Calculated properties

Formula & Space group & System & Functional & Remark & ΔE$_{f}$ [eV/atom] \\
\hline
Bi1 Fe2 O6 Ti1 & #146 & - & DFT (PBE) & doubtful: it includes the strain energy of another functional's geometry & -1.66 \\
ordered Sc$_{0.5}$Al$_{0.5}$BN$_{2}$ & P1, no. 1 & P1 order with 67% unlike pairs & r2SCAN meta-GGA & doubtful: it includes the strain energy of another functional's geometry & -1.43 \\
ordered In$_{0.6}$Ga$_{0.4}$As$_{0.2}$Sb$_{0.8}$ & R3m, no. 160 & - & PBE+D4 & doubtful: it includes the strain energy of another functional's geometry & -0.07 \\
ordered Na$_{0.5}$Li$_{0.5}$NbO$_{3}$ & R3, no. 146 & - & r2SCAN meta-GGA & doubtful: it includes the strain energy of another functional's geometry & -2.77 \\
SnWS$_{3}$Se & Ima2, no. 46 & - & DFT (PBE) & doubtful: it includes the strain energy of another functional's geometry & -0.37 \\
Si$_{4}$C$_{3}$Ge & P3m1, no. 156 & - & rev-vdW-DF2 & - & 0.03 \\
YFe$_{2}$Co & R$\bar{3}$m, no. 166 & - & DFT (PBE) & - & -0.11 \\
Cd5S4Se & Immm & - & DFT-LDA & - & -0.56 \\